First-principles data

Crystal & Symmetry & Case & Method & Remark & Isotropic ⁷³Ge hyperfine constant [MHz] & ⁷³Ge anisotropic hf coupling A_aniso (A∥ = A_iso + 2A_aniso) [MHz] \\
\hline
zinc-blende GeSi & F-43m & carbon replacing silicon neighboring a hydrogen interstitial defect (C_Si–H_i), an ordered alloy, charge 0, spin 1/2, about C3v symmetry, nucleus: Ge with 4 Si at 2.39 to 2.40 Å, 7.54 Å from the atom with the most spin, mean of 3 alike & DD-PBE0 on HSE06 geometries & the isotropic part lacks core polarization & -3.54 & -0.31 \\
Ge & - & single vacancy (VGe), at the measured lattice, charge -1, spin 1/2, about Cs symmetry, nucleus: Ge with 4 Ge at 2.45 to 2.49 Å, 2.49 Å from the atom with the most spin, mean of 2 alike & r2SCAN on HSE06 geometries & probably depends on the cell's size; sensitive to the k-mesh; rough, as it's sensitive to the k-mesh; the isotropic part lacks core polarization & -6.95 & -2.10 \\
alpha-quartz GeO2 & P3121 & boron replacing germanium (BGe), charge 0, spin 1/2, about C1 symmetry, nucleus: Ge with 4 O at 1.73 to 1.78 Å, 1.78 Å from the atom with the most spin & PBEsol on HSE06 geometries & the isotropic part lacks core polarization & 24.1 & 0.38 \\